Computed values

rhombohedral IOCl (R-3); Boltzmann transport at a constant relaxation time (r2SCAN's bands fitted to HSE06's, with spin-orbit coupling); conductivity effective mass m*c at 600 K for a hole concentration of 10²¹ cm⁻³: 5.10 m_0; thermopower at 600 K for hole doping of 10²¹ cm⁻³ within the constant scattering time approximation: 142 μV K⁻¹; n-type power factor anisotropy at 600 K (best-axis peak over worst-axis value at the same doping): 1.1; best-to-worst-axis S²σ ratio at 600 K, at the hole concentration that maximizes the best-axis S²σ: 4.8; n-type Fermi surface complexity factor Nv*K* (10²¹ cm⁻³, 600 K): 0.6; Nv*K* at 600 K for a hole density of 10²¹ cm⁻³: 0.4
GaAl4Sb5 (Imm2); r2SCAN+rVV10; maximum directional lattice thermal conductivity at 300 K from the Boltzmann transport equation with r2SCAN: 41.83 W m-1 K-1
tetragonal Al3AgNaSi (P4/nmm); r2SCAN; mean atomic volume: 19.6 Å³/atom
cubic HgBa2SbO6 (Fm-3m); G0W0 from r2SCAN; reduction in band dispersion at EF by G₀W₀ corrections to r²SCAN: -12 %; r2SCAN+G0W0 occupied QP bandwidth: 7.00 eV; G_0W_0(r²SCAN) QP spectral weight Z at the Fermi energy: 0.58
trigonal Mg9Sr8Na7 (P-3m1); r2SCAN, at 300 K with vibrations; mean atomic volume at T = 300 K (r²SCAN, lattice vibrations included): 36.66 Å³/atom
cinnabar (mercury sulfide) (P3121); HSE06; calculated Eg: 2.21 eV; vs measured: band gap 2.1 eV (red form)
monoclinic Na3Ca4N9F8 (C2/m); r2SCANh; total magnetic moment per atom: 0.00 μB per atom
rhombohedral thallium bismuth selenide (R-3m), start: HSE06; G0W0 from HSE06 with spin-orbit coupling; G0W0 class margin: 0.06 eV; E_inv (G0W0, negative for inverted bands): 0.06 eV
double perovskite CdSr2TeO6; an optimally tuned hybrid (PBE-based); tuned short-range exact-exchange mixing parameter: 25.2 %; WF spread Ω for the orbital used to tune the hybrid: 1.06 Å²
trigonal vanadium dioxide (P-3m1), (0001) surface; r2SCAN; γ_surf: 0.04 J m⁻²
orthorhombic Cs7O2I3 (Cmmm); r2SCAN+rVV10; density ρ: 4.60 g/cm3; E_hull (compound itself excluded from the hull): 47 meV per atom; cohesion energy: 2.79 eV atom⁻¹
tetragonal yttrium orthovanadate (I41/amd), temperature: 600; HSE06; phonon thermal conductivity along c at 600 K from Boltzmann transport calculations with the HSE06 hybrid functional: 5.81 W m-1 K-1